According to HSE06, the point defect Ge_As in cubic PdRuAs (F-43m) (sublattice concentration 1/16) has a substitution energy of 0.16 eV.
At the r²SCAN level, the point defect I_Te (site 3 of 3) in monoclinic ZnCd₄Se₂Te₃ (C2) (sublattice concentration 1/9) shows a substitution energy of 0.99 eV.
At the r²SCAN level, the point defect Li_Au in cubic AlAu₂Zr₃ (Fd-3m) (sublattice concentration 1/8) (remark: doubtful) shows a substitution energy of 1.19 eV.
At the LDA level, Pb substituting for In (site 2 of 6) in In6NP3As2 (Pm) (1 in 12) (remark: doubtful: it includes the strain energy of another functional's geometry) shows a substitution energy of 1.06 eV.
According to HSE06, the point defect Pt_Pd in monoclinic PdYGe₂ (C2/m) (sublattice concentration 1/8) (remark: doubtful: the cells may differ in a second way, such as a distortion that only some of them made, so their differences needn't come from the stated change) has a substitution energy of -0.53 eV.
According to PBEsol, the point defect Li_Cu in monoclinic CuPd₂Mg (C2/m) (sublattice concentration 1/8) has a substitution energy of -0.44 eV.
According to PBEsol, the point defect In_Nb in orthorhombic Pd₂Nb (Immm) (sublattice concentration 1/9) has a substitution energy of 0.61 eV.
According to optB88-vdW, the point defect Ru_Al in 3R-AlCuO₂ (sublattice concentration 1/7) (remark: doubtful: it includes the strain energy of another functional's geometry) has a substitution energy of 6.33 eV.